Computed values

DFT-PBEsol gives ZrTiO4 (space group C2) (+1.5% biaxial strain in the (001) plane) a strain energy of 3.596 meV atom⁻¹ and a direction-averaged in-plane stress σ_ip (positive for tension) of 2.996 GPa.
DFT (LDA) gives alpha-boron ((0001) in-plane biaxial strain of +2.4%) a strain energy of 13.84 meV atom⁻¹ and a direction-averaged in-plane stress σ_ip (positive for tension) of 12.60 GPa.
vdW-DF3-opt1 gives delafossite YCuO2 (space group R-3m) (-2% biaxial strain in the (11-20) plane) a strain energy of 10.85 meV atom⁻¹ and a direction-averaged in-plane stress σ_ip (positive for tension) of -5.420 GPa.
PET-OMat-S (machine-learned potential) predicts that GaBAs2 (space group No. 160) (+1% biaxial strain parallel to (10-10), zero out-of-plane strain) has a strain energy of 2.389 meV atom⁻¹ and a direction-averaged in-plane stress σ_ip (positive for tension) of 2.027 GPa.
DFT (r2SCAN) predicts that Ge3Si (space group No. 160) (+2% biaxial strain parallel to (0001), zero out-of-plane strain) has a strain energy of 10.08 meV atom⁻¹ and a direction-averaged in-plane stress σ_ip (positive for tension) of 3.688 GPa.
r²SCAN+rVV10 gives Si2CN4 (space group No. 41) (uniaxially strained by +1.2% along [100]) a strain energy of 0.804 meV atom⁻¹ and a uniaxial stress (+ tensile, − compressive) of 1.644 GPa.
rev-vdW-DF2 gives TlNbOBr4 (space group No. 5) (under +3.6% shear between [010] and [100]) a strain energy of 1.340 meV atom⁻¹ and a τ_shear of 0.429 GPa.
DFT-PBEsol gives B4PAs2Sb (space group No. 160) (+1% biaxial strain parallel to (11-20), zero out-of-plane strain) a strain energy of 3.071 meV atom⁻¹ and a direction-averaged in-plane stress σ_ip (positive for tension) of 3.421 GPa.
SevenNet-l3i5 (machine-learned potential) gives CdIn2GeSbAs3 (space group No. 8) (under uniaxial strain of +1.5% in the [010] direction, other dimensions fixed) a strain energy of 1.492 meV atom⁻¹ and a uniaxial stress (+ tensile, − compressive) of 1.065 GPa.
DFT-PBEsol predicts that LiAuH2 (space group No. 166) (uniaxially strained by -1.5% along [0001]) has a strain energy of 0.693 meV atom⁻¹ and a uniaxial stress (+ tensile, − compressive) of -1.446 GPa.
non-SCC DFTB (tight binding) predicts that beta-cristobalite silica (space group No. 122) ((100) in-plane biaxial strain of +3%) has a strain energy of 9.404 meV atom⁻¹ and a direction-averaged in-plane stress σ_ip (positive for tension) of 3.468 GPa.
rev-vdW-DF2 predicts that LiSi2P3 (space group Imm2) (+2.25% shear strain between [001] and [100]) has a strain energy of 1.343 meV atom⁻¹ and a τ_shear of 0.994 GPa.
DFT (r2SCAN) gives Sc3Al2N5 (space group No. 166) ((0001) in-plane biaxial strain of +3%) a strain energy of 30.34 meV atom⁻¹ and a direction-averaged in-plane stress σ_ip (positive for tension) of 15.18 GPa.
DFT (r2SCAN) gives InAl2NAs2 (space group No. 119) (+3% biaxial strain parallel to (001), zero out-of-plane strain) a strain energy of 22.41 meV atom⁻¹ and a direction-averaged in-plane stress σ_ip (positive for tension) of 5.946 GPa.
PET-OMat-S (machine-learned potential) gives CdZn4Se2Te3 (space group R3m) (+2% uniaxial strain along [1-100], other dimensions held) a strain energy of 2.538 meV atom⁻¹ and a uniaxial stress (+ tensile, − compressive) of 1.407 GPa.
DFT-PBEsol gives BaSrBi10 (space group C2/m) (+6.75% shear strain between [010] and [100]) (remark: doubtful) a strain energy of 5.793 meV atom⁻¹.
DFT-PBEsol gives Mg3ZnO4 (space group No. 65) ((001) in-plane biaxial strain of +2%) a strain energy of 7.953 meV atom⁻¹ and a direction-averaged in-plane stress σ_ip (positive for tension) of 6.865 GPa.
Hartree-Fock gives AgZn2GaSe4 (space group No. 121) (under uniaxial strain of +2.4% in the [110] direction, other dimensions fixed) a strain energy of 4.024 meV atom⁻¹ and a uniaxial stress (+ tensile, − compressive) of 2.008 GPa.
PET-MAD-S 1.6 (machine-learned potential) predicts that Mg3Te2S (space group No. 9) ((001) in-plane biaxial strain of +0.75%) has a strain energy of 0.797 meV atom⁻¹ and a direction-averaged in-plane stress σ_ip (positive for tension) of 0.582 GPa.
MEAM (force field) predicts that L12 FePt3 (space group Pm-3m) (+3% uniaxial strain along [110], other dimensions held) (remark: not the ground state) has a strain energy of 13.12 meV atom⁻¹ and a uniaxial stress (+ tensile, − compressive) of 9.332 GPa.
DFT-PBEsol predicts that MnAl5 (space group No. 189) ((0001) in-plane biaxial strain of +1%) has a strain energy of 2.414 meV atom⁻¹ and a direction-averaged in-plane stress σ_ip (positive for tension) of 2.652 GPa.
DFT-PBEsol gives ScAlN2 (space group No. 123) ((001) in-plane biaxial strain of +2.4%) a strain energy of 14.75 meV atom⁻¹ and a direction-averaged in-plane stress σ_ip (positive for tension) of 9.541 GPa.
DFT (r2SCAN) predicts that RbBa2TaO5 (space group No. 71) (+1.6% biaxial strain parallel to (010), zero out-of-plane strain) has a strain energy of 6.653 meV atom⁻¹ and a direction-averaged in-plane stress σ_ip (positive for tension) of 3.587 GPa.
rigid-ion Morse (force field) gives monocalcium aluminate (space group No. 11) ((001) in-plane biaxial strain of -0.8%) a strain energy of 1.588 meV atom⁻¹ and a direction-averaged in-plane stress σ_ip (positive for tension) of -3.133 GPa.